DFT results

TaSi2, (001) film, about 8 Å thick, with Al for the outermost Si
functional: DFT (PBEsol)
density of states within about 0.2 eV of the Fermi energy: 0.274 states/eV per atom

CdZnSe$_2$ (11$\bar{2}$0) [P3m1], 10.3 Å film
functional: DFT (PBE)
electron affinity: 4.10 eV

diamond cubic silicon (111) [Fd$\bar{3}$m], 6.3 Å film, hydrogen-capped
functional: HSE06 hybrid DFT
calculated lowest direct bandgap: 2.758 eV
expt.: bulk Si (diamond, Fd-3m): smallest direct gap = 3.4 eV (approximate)

Al$_5$PAs$_3$Sb [R3m]
functional: PET-MAD-S 1.6 (machine-learned potential)
enthalpy of formation: -0.53 eV atom⁻¹

Sc$_2$GaAl$_3$N$_6$ [C2/m]
functional: PBE0
remark: doubtful: it includes the strain energy of another functional's geometry
mixing energy relative to ScAlN$_2$ and GaAlN$_2$ in the R$\bar{3}$m structure: 5.273 meV atom⁻¹

HfO2 [Pca21], neutral Hf vacancy, 24-atom cell
functional: DFT (PBEsol)
total spin moment m$_s$ of the cell: 4.001 Bohr magnetons
max. atomic spin moment m$_s$: 0.706 Bohr magnetons

YSc$_2$Al$_2$N$_5$ [C2/m]
functional: optB88-vdW
calculated energy gap: 0.67 eV

Si$_3$CGe$_2$ [Cm], As$_{\mathrm{Ge}}$ (site 4 of 4), 8.33% As
functional: DFT (PBEsol)
density of states within about 0.4 eV of the Fermi energy: 0.130 states/eV per atom